Computed values

crystal; symmetry; case; theory; E_surf [J m-2]
Ir₃Cu₂(101̄1) surface; R3̄m, #166; 6.9 Å thick film; DFT-PBEsol; 2.74
Ca₂Pd₆Ga(001) surface; C2/m, #12; 11.7 Å thick film; PET-MAD-S 1.6 (machine-learned potential); 1.09
ZnSnO3; Pnc2; (010) surface, 15.6 Å film; DFT (r2SCAN); 1.32
CsLiCdTe2; I-4m2; (100) surface, 11.5 Å film; DFT-PBEsol; 0.41